Crystal & Symmetry & Method & Remark & ΔH$_{mix}$ relative to BaGe$_3$Se$_4$ (Pm) and BaGe$_3$Te$_4$ (Pm) [meV per atom] \\
\hline
BaGe$_3$TeSe$_3$ & Cm & PET-OMat-S (machine-learned potential) & doubtful: the cell and its end members may not have kept one structure & 32.81 \\